Simulation summary

At the HSE06 level, a Zr atom occupying a Hf lattice site in monoclinic HfO2 (charge -1, spin 1/2, about C1 symmetry, nucleus: Hf with 7 O at 2.07 to 2.25 Å, 3.32 Å from the atom with the most spin) (remark: hardly checked against measurements for such a metal; the orbital term is left out, and may be large; the isotropic part lacks core polarization) shows an isotropic component of the ¹⁷⁷Hf hyperfine tensor of -11.2 MHz and an axial part (A∥ − A_iso)/2 of the ¹⁷⁷Hf hyperfine tensor of 2.85 MHz.